Calculated properties

crystal  symmetry  system  theory  E<sub>f</sub> [eV]
Hf2ZrTiO8  C2/m  neutral Zr-on-Hf antisite, 36-atom cell, from the pure elements  MACE-MPA-0+D3(BJ) (machine-learned potential)  0.74
Ga8NAs7  R3  neutral N-on-As antisite (site 2 of 3), 32-atom cell, from the pure elements  PET-OMAD-S (machine-learned potential)  0.04